Simulation summary

| compound | symmetry | case | functional | result |
|---|---|---|---|---|
| Ca2(O2)Cl2 | P-3m1 | - | the Bethe-Salpeter equation for an X-ray absorption spectrum (on r²SCAN's bands) | cross-section at the first peak of the O K edge by the Bethe-Salpeter equation 5.29 Mb |
| Nb2CuZn3Ga2 | Fmmm | spin-orbit: if heavy | phonons alone in r²SCAN, at 300 K | phonon-limited resistivity at 300 K 10.43 μΩ cm; mean free path of electrons at 300 K in r2SCAN, with any correction for spin-orbit coupling 16.8 nm |